At the BEEF-vdW, on RPBE's structures level, the orthorhombic C2NdNi (1 1 1) surface (#38) shows an adsorption energy of C by BEEF-vdW of 2.18 eV.